Er2Ni21B6 (Fm-3m): theory against experiment

### Lattice constant a
| source | value | notes |
|---|---|---|
| PBE | 10.64 Å | calculated |
| measured | 10.64 Å | 298 K |